First-principles data

Within rev-vdW-DF2, the band of the bend of OH bonded to two Hf (the higher in wavenumber of 2 such; 3 modes per cell) at the reacting site before the step N-H* + MoO2Cl2 → N-MoO2Cl* + HCl on aminated m-HfO2(001) (bridging NH2: 3.8 nm⁻², bridging OH: 3.8 nm⁻²) (1.1 nm² surface cell) (remark: such values missed their lab check in r2SCAN+rVV10) is found to have an intensity-weighted ⟨ν̃_harm⟩ of 1198 cm^-1.